Computed values

Within SevenNet-l3i5 (machine-learned potential), GaInMg3O6 in #160 is found to have a formation enthalpy of -2.24 eV/atom.